Simulation summary

| Formula | Space group | Case | Method | Remark | Mean electronic relative permittivity | Long-wavelength refractive index (mean over directions) |
|---|---|---|---|---|---|---|
| CdZnS<sub>2</sub> | P6<sub>3</sub>mc, hexagonal | (10-10) biaxial strain, ε = -2% | DFT (PBEsol) | doubtful | 6.216 | 2.493 |